## aluminum antimonide (space group P4<sub>2</sub>/mnm), (100) surface plane, 7.5-Å-thick slab
r2SCAN results
ionization potential: 4.9 eV
experimental value: AlSb (F-43m): ionisation energy 5.2 eV

## B5As3Sb2 (space group C2), (100) surface, 7.8 Å film
r2SCAN+D3(BJ) results
ionization potential: 5.3 eV

## Ba$_2$Cu$_2$S$_5$Th (010) surface (space group C2/m), film 6.1 angstroms in thickness
PBEsol results
ionization potential: 3.6 eV

## HfSiC<sub>2</sub> (space group Pmc2<sub>1</sub>), (010) surface plane, 18.6-Å-thick slab
r2SCAN results
ionization potential: 3.6 eV

## Ag<sub>2</sub>SiSeTe<sub>2</sub> (space group Cmc2<sub>1</sub>), (010) surface plane, 7.4-Å-thick slab
LDA results
ionization potential: 5.4 eV

## titanium orthosilicate (space group P2<sub>1</sub>/c), (001) surface plane, 9.5-Å-thick slab
r2SCAN results
ionization potential: 6.7 eV

## SnPb<sub>3</sub>S<sub>4</sub> (space group R-3m), (10-10) surface plane, 4.8-Å-thick slab
PBEsol results
ionization potential: 5.0 eV

## PbSr<sub>2</sub> (space group Pnma), (001) surface plane, 15.1-Å-thick slab
HSE06 results
ionization potential: 2.6 eV

## manganese bromide (space group P6<sub>3</sub>mc), freestanding sheet, 3L
LDA results
ionization potential: 6.0 eV

## cesium tribromide (space group R-3m), (11-20) surface plane, 9.6-Å-thick slab
HISS+SOC results
ionization potential: 7.3 eV

## Ba2TiS3Se (space group Immm), (010) surface, 7.3 Å film
HSE06 results
ionization potential: 4.7 eV

## Bi2Se2Te (space group Immm), (010) surface, 8.7 Å film
r2SCAN results
ionization potential: 5.4 eV

## PtSnHfSe<sub>6</sub>, neutral antisite Se on the Pt sublattice (SePt) in a sheet, 36-site supercell
r2SCAN results
ionization potential: 6.2 eV

## Rb2IrO2F4 (space group C2/m), (110) surface, 10.3 Å film
r2SCAN results
ionization potential: 4.4 eV

## AuCsC<sub>2</sub> (space group P4/mmm), (110) surface plane, 6.7-Å-thick slab
PBEsol results
ionization potential: 4.5 eV

## gallium selenide, S on the Se site (SSe) (site 1 of 3) in a sheet, 1 of 18 replaced
r2SCAN results
ionization potential: 5.8 eV

## TlBa<sub>2</sub>PCl<sub>2</sub> (space group P-6m2), (11-20) surface plane, 8.9-Å-thick slab
PBEsol results
ionization potential: 2.9 eV

## CdKSbCl<sub>6</sub> (space group P312), (11-20) surface plane, 10.3-Å-thick slab
N12 results
ionization potential: 6.9 eV

## scheelite-type RbO<sub>4</sub>I, (001) surface plane, 9.7-Å-thick slab
BLYP results
ionization potential: 7.6 eV

## chrome carbide (space group R-3c), (0001) surface plane, 6.8-Å-thick slab
LDA results
ionization potential: 6.1 eV

## Hg2Zn3S5 (space group Imm2), (010) surface, 9.9 Å film
LDA results
ionization potential: 5.8 eV

## Bi1 Ge1 Sb1 Te4 (space group C2/m, monoclinic), two-dimensional crystal, 2 layers
LDA results
ionization potential: 5.0 eV

## Ga<sub>3</sub>In<sub>2</sub>P<sub>4</sub>As (space group Imm2), (100) surface plane, 4.0-Å-thick slab
r2SCAN results
ionization potential: 5.4 eV

## Sb4SeTe5, sheet
PBEsol results
ionization potential: 4.9 eV